First-principles data

r²SCAN+rVV10 predicts that AlZnPO [P2, monoclinic] has a formation enthalpy of -1.47 eV per atom.